## NH2N adsorbed on Ru(0001)
rev-vdW-DF2 results
closest N(ads)–Ru(surf) contact: 2.00 Å
N–N bond length in the adsorbate: 1.41 Å
adsorbate N–H bond length: 1.03 Å